Simulation summary

We ran transition-state theory on optB88-vdW//r²SCAN+rVV10 (no better than guessing on published processes) on the initial uptake of (cyclopentadienyl)tris(dimethylamido)hafnium after the inhibitor iodoethane (100 Pa; a layer with a one-molecule gap in each cell wherever it stays) on clean Cu(111) surface versus an a-HfO2 surface with 6.7 OH groups per nm² (precursor partial pressure 10 Pa) (remark: r2SCAN+rVV10 missed its lab check on sticking probabilities; first steps on ideal surfaces, not a film's selectivity; one patch of a glass that a learned potential made; this approach missed its lab check on selectivity) and found that its log10 of the uptake rate on Cu(111) over that on HfO2 (150 °C) is -0.1 and its log10 of the uptake rate on Cu(111) over that on HfO2 (250 °C) is -0.5. When the etch step (*Ge)2SiCl2 + Cl2(g) → (*Ge)SiCl3 + *GeCl (Cl2 breaking the Si-Ge back bond; once the site has reacted with 1 Cl2; Ge in place of two of the site's Si neighbours) on (2×1)-reconstructed Si(100) carrying one Cl on every dimer atom (1.18 nm² supercell) is calculated with r²SCAN+rVV10 (remark: not checked against measurements; includes the strain of a crowded layer), the adsorption energy before reaction (negative if bound) is -0.17 eV and the reaction energy (from the separated reactants to the product) is -2.59 eV. We ran HSE06 on Au at an interstitial site (Au_i) in alpha-quartz silicon dioxide (P3_221, trigonal) (total spin moment of 1 μB in the 0 charge state and 0 μB in the -1 charge state, with a metastable structure in the -1 charge state) (remark: one charge is never the lowest (negative U)) and found that its transition level above valence band (0/-1) is 4.90 eV and its transition level below conduction band (0/-1) is 2.93 eV. We ran ωB97X-D3(BJ) on gaseous ZnH(SMe) (name: hydrido(methanethiolato)zinc) and found that its zero-point energy is 1.240 eV, its lowest harmonic wavenumber is 95 cm-1 and its highest harmonic wavenumber is 3166 cm-1. We ran rev-vdW-DF2 on RhCl(CO)2(a) → RhCl(CO)(a) + CO(a) on Rh(111) precovered with 6.0 × 10¹⁴ NH/cm² (supercell area of 1.01 nm²) (remark: this method missed its lab check on clean surfaces' barriers; the layer rearranges into a higher form than its reference, and a lower one may exist) and found that its activation barrier from the adsorbed reactant is 0.40 eV, its energy of the transition state relative to the gas-phase reactant is -2.74 eV and its energy of the transition state less that on the clean surface, both relative to the gas is 0.55 eV. We ran PBEsol on r²SCAN+rVV10 geometries on a free-standing (010) nanosheet of β-Ga2O3 (C2/m) containing 3 layers of cations (indexed with a = 12.2 Å, b = 3.0 Å, c = 5.8 Å, no adsorbates) (remark: not checked against measurements; the film left that phase as it relaxed, and what it became depends on the search) and found that its excess energy per surface area (mean of both faces, relative to the crystal) is 0.980 J/m², its energy relative to the bulk β (C2/m) phase is 705.0 meV per cation and its magnitude of the difference between its faces' vacuum levels is 0.00 eV. We ran LAK on r²SCAN geometries on a Ga atom (bonded to 4 O at 1.79 to 1.86 Å) in In-Ga-Zn oxide (amorphous, 1:2:1 metal atomic ratio) (quenched, defect-free, sample ID 4) (remark: such values missed their lab check; a learned potential made the glass) and found that its quadrupole coupling C_Q of ⁷¹Ga is 15.9 MHz. We ran r2SCAN on interstitial oxygen in amorphous indium zinc oxide (In:Zn = 1:3) (at a site where it rests at charge 0 as a peroxide ion, with O bonded to Zn at 1.98 Å, In at 2.13 Å, and O bonded to Zn at 1.95 Å, Zn at 2.16 Å, Zn at 2.19 Å, Fermi level at the conduction band minimum, against ½O2) (remark: a learned potential made the glass; not checked against measurements, and a related check on crystals missed; a single hole may be bound too weakly; one site in one model) and found that its formation energy (charge -1) is -0.01 eV. When a Cl atom (in Cl2HSi; bonded to Si) of reacted SiHCl3 (split into Cl2HSi (on O and Zr) and Cl (on Zr)) on hydroxylated monoclinic ZrO2 (-111) facet with 4.5 μ-OH groups per nm² (θ = 0.75 nm⁻²) is calculated with HSE06 ΔSCF on r²SCAN+rVV10 geometries (remark: not checked against measurements; other products may be lower), the core-level Cl 2p3/2 binding-energy shift (relative to Cl bonded to Si in gaseous SiHCl3) is -3.46 eV. We ran optB88-vdW//rev-vdW-DF2 on adsorbed CCHCH2CH(O)CHC on W(110) (remark: the same calculation in rev-vdW-DF2 missed its lab check) and found that its formation energy (against CH4(g), H2O(g) and H2(g)) is 3.54 eV. We ran DD-PBE0 on O interstitial in amorphous In-Ga-Zn-O (In:Ga:Zn = 3:1:1) (site hosting a peroxide (O₂²⁻) unit at defect charge 0, one O lying 2.19 and 2.25 Å from two In atoms, the other 2.05 Å from Zn and 2.23 Å from In) (remark: a learned potential made the glass; not checked against measurements, and a related check on crystals missed; a single hole may be bound too weakly; one site in one model; includes a lasting rearrangement of the glass) and found that its transition level below conduction band (-1/-2) is 1.37 eV and its transition level above valence band (-1/-2) is 1.60 eV. We ran harmonic transition-state theory on RPBE//rev-vdW-DF2 on *SiH2I → *SiHI + *H on the Co/Si-terminated CoSi(100) facet (remark: a bond is so stretched that an adsorbate may be little more than its pieces) and found that its log10 of the backward rate constant in s⁻¹ (300 °C, per site at unit coverages) is 12.4. When the etch step (*Ge)(*GeH)2GeH + H2O(g) → (*Ge)(*GeH)GeH(OH) + *GeH2 (H2O breaking the Ge-Ge chain bond) on hydrogen-terminated germanium (110) with one Ge-H bond per top-layer atom (cell area 1.36 nm²) is calculated with transition-state theory on HSE06-D3(BJ)//r²SCAN+rVV10 with a ωB97M-V cluster correction (remark: r2SCAN+rVV10 missed its lab check on barriers), the log10 of the rate of crossing the barrier in s⁻¹ (from the gas at 1 Torr, per free site, 25 °C) is -27.9, the log10 of the rate of crossing the barrier in s⁻¹ (from the gas at 1 Torr, per free site, 250 °C) is -14.9, the log10 of the rate of crossing the barrier in s⁻¹ (from the gas at 1 Torr, per free site, 600 °C) is -7.8 and the log10 of the rate constant of crossing the barrier in s⁻¹ (from the adsorbed state, 25 °C) is -21.4. When the second transition state (TS2) on the pathway in which OH⁻ attacks GeF3-SnH3 (a cluster representing GeSn) in water and breaks its Ge–Sn bond (3 further explicit waters, etchant at 1 mol/L, associative path; at this point: Ge-O forms and Ge-Sn breaks) is calculated with ωB97M-V/SMD//B3LYP-D4, the Ge-Sn Wiberg bond order (bond to the leaving group) is 0.09, the intrinsic atomic orbital charge on the central Ge is 1.85 e, the intrinsic atomic orbital charge on the leaving Sn is -0.15 e and the Ge-O Wiberg bond order (forming bond) is 0.52. When an In atom (bonded to 5 O at 2.02 to 2.24 Å) in a-InGaZnO4 (cooling rate 270 K/ps) (quenched, defect-free, sample ID 2) is calculated with r2SCAN (remark: such values missed their lab check, which had only other elements; a learned potential made the glass), the quadrupole coupling C_Q of ¹¹⁵In is 138 MHz and the field-gradient asymmetry η is 0.47. We ran r²SCAN+rVV10//rev-vdW-DF2 on H abstraction from CH3OH* to give CH2OH* and H* on Mo(110) bearing 1.7 PhEt per nm² (1.75 nm² cell, PhEt: ethylbenzene) (remark: the same calculation in rev-vdW-DF2 missed its lab check on clean surfaces' barriers; the search may have missed a lower arrangement of the layer; the clean surface's cell may differ in width) and found that its energy of the transition state less that on the clean surface, both relative to the gas is 0.17 eV. When the recoil ejection of SiCl from the surface of slab of Si0.5Ge0.5(100)-(2×1) with one Cl at each end of every surface dimer (kick along the outward normal to the group SiCl as a whole, which has 1 Si-Si and 2 Si-Ge bonds to the surface and whose Si lies 2.05 Å below the highest atom, 1.22 nm² cell at 0 K, one trajectory after a recoil of 7.958 eV) is calculated with r²SCAN molecular dynamics, the magnetic moment within the SiCl's atomic spheres (at 12.23 fs) is 0.00 μB, the magnetic moment within the SiCl's atomic spheres (at 23.89 fs) is 0.00 μB, the magnetic moment within the SiCl's atomic spheres (at 37.22 fs) is 0.22 μB, the magnetic moment within the SiCl's atomic spheres (at 57.04 fs) is 0.11 μB, the magnetic moment within the SiCl's atomic spheres (at 74.9 fs) is 0.09 μB and the magnetic moment within the SiCl's atomic spheres (at 99.19 fs) is 0.12 μB. We ran rev-vdW-DF2 on P_S defect in a free-standing 1T-SnS2 monolayer (remark: such values missed their lab check) and found that its transition level above valence band (+2/+1) is -0.55 eV, its transition level below conduction band (+2/+1) is 2.03 eV, its transition level relative to the vacuum level (+2/+1) is -7.49 eV, its transition level above valence band (+1/-1) is 0.83 eV, its transition level below conduction band (+1/-1) is 0.65 eV and its transition level relative to the vacuum level (+1/-1) is -6.12 eV. We ran LDA on polar orthorhombic (Pca21) Hf0.5Zr0.5O2 with Ce on 12.5% of the cation sites ((111) film at 0% biaxial strain, one quasi-random Hf14Zr14Ce4O64 cell) (remark: not checked against measurements) and found that its lattice constant a is 5.224 Å, its lattice constant b is 5.057 Å and its lattice constant c is 5.082 Å. When the gas-phase dissociation GeCl3(Me-amd) → GeCl2(Me-amd) + Cl (Me-amd: N,N'-dimethylacetamidinato) is calculated with r²SCAN-D4//ωB97X-D3(BJ) (remark: not checked against measurements), the bond dissociation energy at 0 K is 3.66 eV. When calcium- and silicon-codoped wurtzite AlN, with 16.7% and 16.7% of cation sites occupied, respectively (film orientation (0001), +1% biaxial strain, single quasi-random Al32Ca8Si8N48 supercell, mono-domain) is calculated with LDA (remark: the same calculation in r2SCAN+rVV10 missed its lab check), the piezoelectric constant d33,f of a clamped film (along its normal) is 5.56 pm/V. We ran r²SCAN with spin–orbit coupling on SrCu4As2 (R-3m, rhombohedral) (after r2SCAN structural relaxation) and found that its mean Fermi velocity is 5.53 ×10⁵ m/s. When the P–P complex (P_Si–P_Si) in beta-silicon nitride (charge -1, spin 1/2, about C1 symmetry, nucleus: Si with 4 N at 1.72 to 1.74 Å, 2.59 Å from the atom with the most spin) is calculated with DD-PBE0 on HSE06 geometries (remark: this charge is never the stable one; the isotropic part lacks core polarization), the isotropic ²⁹Si hyperfine coupling a is -12.1 MHz and the axial ²⁹Si hyperfine coupling b (A∥ = a + 2b) is -2.05 MHz. We ran HSE06 on r²SCAN geometries on the I3 (T2) stacking fault on (0001) in silicon carbide (P6_3mc, hexagonal) (remark: not checked against measurements) and found that its fault energy is -46.3 mJ/m².